Simulation summary

Cl occupying the oxygen site in underdense a-InGaZnO4 (ρ = 5.24 g cm⁻³), on a threefold-coordinated O site with Ga (1.81, 1.86 Å) and Zn (2.00 Å) neighbors in the pristine host | HISS (remark: a learned potential made the glass; not checked against measurements; one site in one model) | ΔE_rxn of O vacancy filling (½Cl2 reference, charge 0 → +1, EF = EC, negative when favored): -1.71 eV | ΔE_rxn of O vacancy filling (½Cl2 reference, charge +2 → +1, EF = EC, negative when favored): -3.43 eV